Calculated properties

| Formula | Symmetry | Case | Functional | Remark | Result |
|---|---|---|---|---|---|
| Li12Ag12Cu10Se3I32 | P3 | - | r2SCAN+rVV10 | the magnetic order is undecided | magnetic moment 0.0 Bohr magnetons per atom |
| Ni2IrPt5Si8H | Cm, monoclinic | nonmagnetic calculation | DFT-r2SCAN | - | volumetric mass density 10.85 g/cm3; Fermi-level density of states 0.243 per eV per atom |
| MoAlB4 | P6/mmm, hexagonal | - | DFT-r2SCAN | - | volumetric mass density 5.36 g/cm3; decomposition energy (negative if stable) 85 meV per atom; atomization energy per atom 5.84 eV per atom; Fermi-level density of states 0.38 per eV per atom |
| Mg3TeO6 | Ia-3 | ion: Li, by: interstitial, directions: 1 | HSE06 (on a learned potential's structures, which DFT didn't relax again where its forces were small, with any size correction from that potential's own relaxations, and in HSE06's lattice) | - | HSE06 migration barrier of interstitial Li along the lowest-energy path 0.63 eV |